Computed values

- O3-NiO2: r2SCAN+U net magnetic moment μ 0.00 μB per atom
- MgZr3C2 (P63/mmc): r2SCAN meta-GGA net magnetic moment μ 0.00 μB per atom
- ScHf2Sb (P42/mmc): DFT (PBEsol) net magnetic moment μ 0.00 μB per atom
- Y8P3S4 (R-3m): r2SCAN meta-GGA net magnetic moment μ 0.00 μB per atom
- La5Si3O13 (P63/m): r2SCAN0 net magnetic moment μ 0.00 μB per atom
- CaIn7 (Fm-3m): r2SCAN+rVV10 net magnetic moment μ 0.00 μB per atom
- La4Sb3S (R-3m): r2SCAN+rVV10 net magnetic moment μ 0.00 μB per atom
- TiCrAs2 (Pmma): r2SCAN meta-GGA net magnetic moment μ 0.77 μB per atom